Computed values

Crystal & Space group & System & Theory & Result \\
\hline
SnSiGe2 & Pmm2 & -2.4% uniaxial strain along [100] & LDA & energy relative to the unstrained structure 4.643 meV/atom; axial stress under uniaxial loading (tensile positive) -2.677 GPa \\
tetragonal ordered In$_{0.4}$Ga$_{0.4}$Al$_{0.2}$As & No. 119 & (001)-plane biaxial strain: -0.8% & r²SCAN & energy relative to the unstrained structure 1.034 meV/atom; average in-plane stress (tensile positive) -0.839 GPa \\
tetragonal Co$_2$RuSi$_2$ & No. 139 & ε$_{biax}$ = +2% in the (001) plane, all other strains zero & PET-OMat-S (machine-learned potential) & energy relative to the unstrained structure 11.88 meV/atom; average in-plane stress (tensile positive) 7.398 GPa \\
orthorhombic ordered Ga$_{0.2}$Al$_{0.8}$N & No. 44 & -0.5% uniaxial strain parallel to [100] & SG4 & energy relative to the unstrained structure 0.290 meV/atom; axial stress under uniaxial loading (tensile positive) -1.533 GPa \\